First-principles data

Formula; Case; Method; Remark; log base 10 of the number of barrier crossings per second per open site from the gas at 250 °C and 1 Torr; log base 10 of the number of barrier crossings per second per open site from the gas at 600 °C and 1 Torr
(2×1) Si(100) with one fluorine atom chemisorbed on each atom of the surface dimers; "etch step F2(g) → F (on a further Si) + F (on a further Si and its neighbour Si), with the surface's Si-Si parted (the first reaction of F2 near the C-Si dimer bond of (*Si)2(*SiF)CF; C in place of the reacting Si atom), 1.18 nm² slab model"; transition-state theory on rev-vdW-DF2//r2SCAN+rVV10; "r2SCAN+rVV10 missed its lab check on barriers; another bond may react more easily"; 4.7; 4.3